Calculated properties

interstitial H in amorphous In-Ga oxide (In:Ga = 1:2) (180-atom sample no. 4) was studied in HSE06 (relaxed in HSE06) + transition-state theory with r2SCAN prefactors (remark: a learned potential made the glass; the activation energy is too high, to judge by measurements), where its log10 of the defect diffusion coefficient in cm²/s for charge state +1 at 100 °C equals -21.4, its log10 of the defect diffusion coefficient in cm²/s for charge state +1 at 200 °C equals -17.2, its log10 of the defect diffusion coefficient in cm²/s for charge state +1 at 300 °C equals -14.5 and its log10 of the defect diffusion coefficient in cm²/s for charge state +1 at 400 °C equals -12.5.

interstitial hydrogen in amorphous indium zinc oxide (In:Zn = 1:3) (153-atom sample no. 7) was studied in HSE06 (relaxed in HSE06) + transition-state theory with r2SCAN prefactors (remark: a learned potential made the glass; the activation energy is too high, to judge by measurements), where its log10 of the defect diffusion coefficient in cm²/s for charge state +1 at 100 °C equals -17.5.